Computed values

A Ge atom occupying an As lattice site in Ga4InP3As2 (I-4m2) (sublattice concentration 1/6) was studied in r2SCAN+rVV10, where its calculated largest eigenvalue gap in the neighborhood of the Fermi level equals 0.992 eV and its calculated E_LUMO − E_HOMO equals 0.000 eV.
A Si atom occupying a Ga lattice site in GaCrF4 (C2/c) (sublattice concentration 1/6) was studied in PBE0-1/3 (remark: doubtful), where its calculated largest eigenvalue gap in the neighborhood of the Fermi level equals 3.428 eV.
Within hybrid DFT (HSE06), a Cl atom occupying a Br lattice site in MnScCsBr6 (P312) (x_Cl = 5.56%) is found to have a calculated largest eigenvalue gap in the neighborhood of the Fermi level of 4.083 eV, a calculated E_LUMO − E_HOMO of 4.083 eV, a total spin magnetic moment of the cell of 15 μ_B and a largest on-site spin moment of 4.668 μ_B.
Hf2TiSSe5 (Cm) was studied in r2SCAN+D3(BJ), where its calculated largest eigenvalue gap in the neighborhood of the Fermi level equals 0.281 eV and its calculated E_LUMO − E_HOMO equals 0.281 eV.